Calculated properties

short-circuited Fe(001)/PbTiO₃(001)/Fe(001) capacitor with a tetragonal P4mm film, 17 cation planes thick, ending in PbO, bcc Fe strained to fit the film, abrupt single-domain model, at the interface that the polarization points away from
functional: r2SCAN+rVV10
remark: not checked against measurements
O(film)–Fe(electrode) contacts per unit interface area: 6.6 per nm²
closest O(film)···Fe(electrode) contact: 1.83 Å
average contact length d_avg from oxygen in the film to iron in the electrode: 1.83 Å
Pb(film)–Fe(electrode) contacts per unit interface area: 6.6 per nm²
closest Pb(film)···Fe(electrode) contact: 2.70 Å
average contact length d_avg from lead in the film to iron in the electrode: 2.70 Å